Simulation summary

| Formula | Space group | System | Method | Remark | Result |
|---|---|---|---|---|---|
| Si vacancy near the interface of SiO2 on the polar faces of 4H-SiC (model 4) | - | 3.8 Å into the 4H-SiC from interface 2, the C face, (000-1), of 4H-SiC against SiO2, at a site bonded to 4 C | r2SCAN | one site in one model; a metastable level in HSE06; the defect moves or rebonds away from this site; the same calculation in HSE06 missed its lab check | Fermi level above the 4H-SiC VBM at which charge states +1 and -1 have equal formation energy 1.42 eV |
| amorphous HfO2 with 6.7 OH/nm² | - | reaction O-H* + HfCp(NMe2)3 → O-Hf(C5H5)(NMe2)2* + HNMe2 (HfCp(NMe2)3 = (cyclopentadienyl)tris(dimethylamido)hafnium) at a full inhibitor layer of HCOOH (bound by HCOOH + OH* → CHO2* + H2O; 6.7 per nm²), less one molecule per cell,, 1.19 nm² cell | rev-vdW-DF2//r2SCAN+rVV10 | not checked against measurements; a surface atom is drawn up, over an unknown barrier; one patch of a glass that a learned potential made; other bonds change too | reaction energy from the separated reactants to the adsorbed products -0.70 eV; overall reaction energy, separated reactants to separated products -0.41 eV |
| Ia-3 phase of In2O3 with gallium incorporated at 1.56% of its indium sites (4.8×10²⁰ dopants per cm³) | - | periodic array of neutral dopants, site beside 6 O, at the undoped r2SCAN lattice, site symmetry -3, no spin-orbit coupling | r2SCAN | not checked against measurements; another form is close in energy, and other methods may prefer it | v_doped/v_undoped (conduction band velocity, supercell folding corrected, at the filling level for one electron per dopant) 1; unfolded conduction band (CB) weight at the Fermi level for an electron density equal to the dopant density 100 %; Ga character of the conduction band at the Fermi level corresponding to one electron per dopant 0.7 %; pre-doping CB weight on the replaced atom at E_F for 1 e⁻ per dopant 0.9 % |
| tetragonal polymorph of Hf0.5Zr0.5O2 (P42/nmc) with silicon replacing 6.25% of the host cations | - | clamped to the polar phase's (001) plane at +1% biaxial strain, in its own lowest orientation, one quasi-random Hf15Zr15Si2O64 cell | r2SCAN+rVV10 | the tetragonal cell is distorted, and is tetragonal only on average | ECN of O 2.9; average bond distance of O to its bonded neighbors 2.071 Å |
| short-circuited metal-insulator-metal stack (metal: Pt(111), insulator: wurtzite Al0.67Sc0.33N(0001)) | - | 8 cation planes thick, ordered alloy with zigzag chains of the rarer cation, fcc Pt strained to fit the film, abrupt single-domain model, with 1/3 N added for each outermost cation at its top interface, polarized toward the top interface | r2SCAN+rVV10 | not checked against measurements | polarization along the film normal for the mid-film geometry at zero electric field, with respect to the layered hexagonal structure 107.3 μC/cm2; mid-film electric displacement 108.3 μC/cm2; out-of-plane strain at the film center relative to bulk with the same in-plane lattice parameters 0.1 %; average out-of-plane polar displacement of cations relative to anions in the bulk 0.50 Å |
| gaseous HfCl2(NH3)⁻ | - | doublet, anion of: amminedichlorohafnium | ωB97X-D3(BJ) | - | Hf Hirshfeld charge -0.26 e; lowest net atomic charge on Cl from Hirshfeld population analysis -0.41 e; most positive stockholder (Hirshfeld) charge of any Cl atom -0.37 e; Hirshfeld partial charge of the ammonia ligand 0.03 e; integrated spin density on the Hf atom (Hirshfeld partitioning) 0.97; Hirshfeld spin population per Cl atom 0.01 |
| amorphous-phase HfSiO4 | - | reaction Hf-O + H2O → Hf-OH + H-O of one molecule with one Hf-O bond, at one 1.98 Å bond picked as typical, with the attacked Hf bonded to 6 O, and the leaving O to 1 Si and 1 Hf at an angle of 134° to the bond | transition-state theory on r2SCAN+rVV10 | not checked against measurements; a learned potential made the glass; other bonds change too; may be several orders of magnitude too high; the search is unsure in glasses with a metal; the attacked bond doesn't fully break; no tunnelling or back reaction | lg r at 25 °C (reaction frequency r per bond in s⁻¹, gas uptake equilibrated at 1 bar) -15.4 |
| bixbyite In2O3 | Ia-3 | P on O's site, charge +1, P relaxed off the site, no free-carrier scattering | PBEsol (partly with r2SCAN force constants) + T-matrix and Boltzmann transport | the same calculation in r2SCAN missed its lab check on dopants that give free carriers; the defect's scattering is probably a little low | defect density required to reduce the lattice thermal conductivity by 10% at 300 K 2.6e+19 per cm³; defect density required to reduce the lattice thermal conductivity by 50% at 300 K 4.8e+20 per cm³ |
| amorphous In-Ga-Zn-O (In:Ga:Zn = 5:1:6) | - | O atom (bonded to 1 Ga and 3 Zn; 2.75 Å from the defect) at an O vacancy holding one H (charge +1; as H on metal; the missing O was bonded to 1 In, 1 Ga and 1 Zn; nearest metals Ga at 1.8 Å, In at 2.0 Å, Zn at 2.8 Å, In at 3.4 Å and Zn at 3.7 Å) | r2SCAN | not checked against measurements; a learned potential made the glass; without the cell's charged background, about 0.2 eV higher per unit of positive charge; with the core hole its sign may differ | initial-state O 1s core-level binding energy shift relative to the O average in the defect-free film 0.39 eV; initial-state O 1s core-level shift (CLS) from the same atom's binding energy in the pristine structure 0.14 eV |
| amorphous SiO2 with 4.1 OH per nm² | - | etch step (*O)SiF3 + CH3F(g) → *OCH3 + SiF4(g) (CH3F breaking the last Si-O back bond; once the site has reacted with 2 HF), at the Si that starts bonded to F at 1.56, F at 1.57, F at 1.57 and O at 1.60 Å, whose 1.60 Å bond breaks, 1.45 nm² cell | r2SCAN+rVV10 | one patch of a glass that a learned potential made; one site of one small amorphous model; the surface is metastable, as it has a lower form; charges from the smooth valence density | partial charge (Bader) on the reacting silicon at the transition state 3.30 e; partial charge (Bader) on the reacting oxygen at the transition state -1.52 e; partial charge (Bader) on the reacting carbon at the transition state 0.05 e; partial charge (Bader) on the reacting fluorine at the transition state -0.76 e |
| low-density amorphous structure of InGaZnO4 at 4.75 grams per cubic centimetre | - | Zn atom (bonded to 4 O; 3.51 Å from the defect) at interstitial H (charge -1; as H on metal; nearest metals Ga at 1.6 Å, In at 2.3 Å, Zn at 2.7 Å, Ga at 3.0 Å and Ga at 3.0 Å) | LAK on r2SCAN geometries | such values missed their lab check; a learned potential made the glass; usually not the lowest form at this charge; includes a lasting rearrangement of the glass | ⁶⁷Zn C_Q 21.7 MHz |
| Y-doped polar orthorhombic HfO2 (Pca2₁) with Y on 6.25% of cation sites and charge-compensating vacancies on 1.56% of O sites | - | (111) film at -1% biaxial strain, one quasi-random Hf30Y2O63 cell | r2SCAN | not checked against measurements | unit-cell dimension a 5.232 Å; lattice parameter b 5.029 Å; c-axis lattice parameter 5.080 Å |
| paired Y_Zr and V_O at the 180° DW on (100) in o-ZrO2 (Pca2_1) | - | with the tetragonal pattern reversed and the polar layers in register, charge +1, defect at (0, 0, 0) and (0.25, -0.25, 0.25) of the non-polar parent's cell, 3-fold O site, one defect per 51 Å² of wall | HSE06 on r2SCAN+rVV10 geometries | not checked against measurements; the defect changes its form as the wall passes; uncorrected for its images' field, which can attract the wall | absolute energy difference between the two domains 0.001 eV |
| freestanding (001)-oriented HfO2 thin film 6 cation layers thick, cut from the ferroelectric orthorhombic Pca2_1 phase | - | polar axis c, 1×2 cell, with 2 × (OH⁻ added on the positive face and H⁺ added on the negative face), doped with 2 Sc for Hf and 1 O vacancy per 52 Å² cell, dopants in the outermost cation layer at the polarization's positive face | LDA on r2SCAN+rVV10 geometries | not checked against measurements; sensitive to the arrangement of H | change in vacuum-level discontinuity on dopant incorporation (surface with positive polarization charge minus surface with negative polarization charge) -0.12 eV |
| O interstitial in amorphous In-Ga-O (In:Ga = 2:1) | - | at a site where it rests at charge 0 as a peroxide ion, with O bonded to Ga at 2.03 Å, In at 2.17 Å, In at 2.58 Å, and O bonded to Ga at 2.13 Å, In at 2.23 Å | DD-PBE0 | a learned potential made the glass; not checked against measurements, and a related check on crystals missed; one site in one model | transition level (−2/0) below E_c 0.79 eV; transition level (−2/0) above E_v 2.43 eV |
| gaseous SnH2(NMe2)2 | - | name: bis(dimethylamido)dihydridotin | ωB97M-V without VV10//ωB97X-D3(BJ) | not checked against measurements | mean electronic polarisability at zero frequency 16.5 Å³ |